DFT results

When the (110) surface plane of BaSiO₃ [#62] is calculated with r²SCAN, the surface energy is 0.74 J/m2. When the (0001) surface of Os3Ir2B [P-6m2] is calculated with r²SCAN, the surface energy is 2.54 J/m2. When Zr₂TcFe [#225] is calculated with r²SCAN, the calculated band gap is 0.00 eV. We ran r²SCAN on a neutral O vacancy in Cs2BeAlTiO4(AsO4) [P21] and found that its change of the net moment by a vacancy is 0.00 μB.